DFT results

compound & case & theory & remark & E − E_Pca2_1 [meV per formula unit] \\
\hline
antipolar orthorhombic ZrO$_2$ (space group Pbca) with substitutional magnesium at 3.12% of cation sites, charge-compensating vacancies at 1.56% of O sites and uncompensated vacancies at another 3.12% of O sites & fully relaxed Zr$_{31}$MgO$_{61}$ supercell, one special quasi-random structure & r2SCAN+rVV10 & not checked against measurements & -10.3 \\
aluminum-doped tetragonal Hf$_{0.25}$Zr$_{0.75}$O$_2$ (space group P42/nmc) with Al on 6.25% of its cation sites and compensating vacancies on 1.56% of its O sites & fully relaxed Zr$_{23}$Hf$_7$Al$_2$O$_{63}$ supercell, one special quasi-random structure & r2SCAN meta-GGA & the same calculation in r2SCAN+rVV10 missed its lab check & 7.9 \\
tetragonal (P42/nmc) ZrO2 with Ge on 6.25% of the cation sites and Ce on 6.25% of the cation sites & stress-free, one quasi-random Zr28Ge2Ce2O64 cell & DFT (PBEsol) & the same calculation in r2SCAN+rVV10 missed its lab check & -53.4 \\
N,F-codoped monoclinic ZrO$_2$ (P21/c) with N on 1.56% and F on 1.56% of anion sites & fully relaxed Zr$_{32}$O$_{62}$NF supercell & DFT-LDA & not checked against measurements & -41.5 \\